Computed values

LAK on r²SCAN geometries predicts that an O atom (of a hydroxyl; neighbours Ga at 1.91 Å (which has 5 O), Ga at 2.07 Å (5 O), In at 2.31 Å (6 O); H at 1.003 Å; 1.0 Å from the defect) at interstitial H (charge +1; as a hydroxyl; nearest metals Ga at 2.3 Å, Ga at 2.5 Å, Ga at 2.6 Å, In at 2.8 Å and In at 2.9 Å) in amorphous In-Ga oxide (In:Ga = 1:2) (remark: such values missed their lab check; a learned potential made the glass; the sign means little, as η is near 1) has a ¹⁷O quadrupolar coupling constant C_Q of -4.82 MHz and a η (EFG) of 0.87.
PW6B95-D3(BJ)//ωB97X-D3(BJ) gives the product complex of the gas-phase reaction Al(CH3CH(CH3)O)(CH3)2 + SiCl(OSiH3)3 → Al(CH3CH(CH3)O)(CH3)Cl + Si(CH3)(OSiH3)3 (singlet; second reactant: a molecular model of a chloride; surface modeled: silica) (remark: not checked against measurements) a H_rel (298 K, separated reactants as zero) of -193.7 kJ mol⁻¹.
B3LYP-D4/C-PCM predicts that the intermediate in the aqueous oxidation of the Si-H bond of SiH-H on an edge of a ten-atom cage cut from silicon and capped with H, as on a (100) face (a cluster model of silicon) by ClO⁻ (3 further explicit waters, etchant at 1 mol/L, multistep oxidation; at this point: adduct) has a Si–H_LG distance (LG: leaving group) of 1.487 Å, a new Si–O bond length of 2.354 Å and a ∠(new bond, bond to LG) of 73 deg.
r2SCAN predicts that silicon diffusion by exchange with a vacancy in Al2Pt (space group Fm-3m) (replacing aluminum, with an aluminum-site vacancy as its partner) has a Q_B(Si, TS) from Bader charge analysis of 0.93 e, a transition-state silicon magnetic moment of 0 μ_B, a relaxation volume at the saddle point of -3.7 Å3, a shortest Si-Pt interatomic distance at the saddle point of 2.30 Å and a shortest Si-Al interatomic distance at the saddle point of 2.98 Å.
RPBE//rev-vdW-DF2 predicts that Ir(acac)(CO)2_ad → Ir(CH3C(O)CC(CH3)O)(CO)2_ad + H_ad on iridium (211) bearing 2.2 preadsorbed B per nm² (1.82 nm² cell, acac: acetylacetonate) (remark: it binds differently on the clean surface) has a ΔΔE_TS (covered − clean, each vs. gas phase) of 0.79 eV.
HSE06 predicts that Ti_Hf-Ba_Hf in monoclinic HfO2 (lowest-energy configuration for each charge state) (remark: the supercell may bias an open shell's anisotropy; not checked against measurements) has a sensitivity of the defect formation energy to biaxial tensile strain in the (001) plane, charge state -3, electron chemical potential at the VBM of -401 meV/% and a formation energy strain slope, uniaxial tension ∥ [100], q = -3, E_F − E_VBM = 0 of -239 meV/%.
HISS predicts that Be on Ga's site next to a vacancy of As in zinc-blende GaAs (space group F-43m) (net spin 1 μB at charge -1 and 0 μB at charge -2) (remark: one charge is never the lowest (negative U); the pair isn't bound at some charges; one vibration describes it poorly; the carrier moves to other atoms on the way, and a lower barrier may exist; such barriers missed their lab check, and real ones can be far lower) has a Marcus barrier for hole capture in charge state -2 of 0.25 eV.
r²SCAN+rVV10 gives a free-standing (0001) film of 7 cation layers cut from α (corundum, R-3c) Al2O3 (indexed on a 4.8 × 4.8 × 13.0 Å cell, 2×2 cell, bare, doped with 1 In for Al per 78 Å² cell, dopants in the outermost cation layer) (remark: not checked against measurements) a mean change on doping in the bond vectors of cation layer 7, counted from the face near the dopants of 0.00 Å.